First-principles data

In experiments on unstrained K2SnBr6 (phase not stated), the density is 3.78 g/cm³.
Task: estimate the PBE result for tetragonal potassium hexabromostannate(IV) (+2.4% biaxial strain in the (001) plane).
Answer: lattice parameter a 7.732 Å, c-axis lattice parameter 10.96 Å, density 3.430 g/cm^3, mean NN distance 2.840 Å, shortest Sn–X distance (X in the first shell) 2.647 Å and longest Sn–neighbour distance in the first coordination sphere 2.660 Å

Task: estimate the PBEsol result for GdCoNi4 in Cmmm (+1.5% uniaxial strain along [100]).
Answer: lattice parameter a 4.956 Å, lattice constant b 8.228 Å, c-axis lattice parameter 3.896 Å, density 9.427 g/cm^3, mean NN distance 2.444 Å and shortest Gd–X distance (X in the first shell) 2.783 Å

Task: estimate the PBE result for Ni3Fe in C2/m, #12 (+1% biaxial strain in the (001) plane).
Answer: lattice parameter a 8.385 Å, lattice constant b 2.524 Å, c-axis lattice parameter 4.316 Å, density 8.580 g/cm^3, mean NN distance 2.494 Å and shortest Fe–X distance (X in the first shell) 2.500 Å

Q: What does PBE+U give for AgFeMnO4 in Pnma, #62?
A: The lattice parameter a is 9.477 Å, the lattice constant b is 6.421 Å and the c-axis lattice parameter is 5.441 Å.